First-principles data

rev-vdW-DF2 predicts that the band of the bend of CH bonded to two C (mixed with the C-C stretch of CH bonded to two C; O-C stretch of CH3 bonded to O; the 3rd highest in wavenumber of 8 such; one mode per cell) at the reacting site after the step O-H* + SiPh(OMe)3 → O-SiPh(OMe)2* + MeOH on α-cristobalite SiO2(101) with a single-silanol density of 4.9 nm⁻² (1.6 nm² cell) (remark: not checked against measurements; the product may have lower forms) has an out-of-plane IR intensity per cell of 140 km/mol.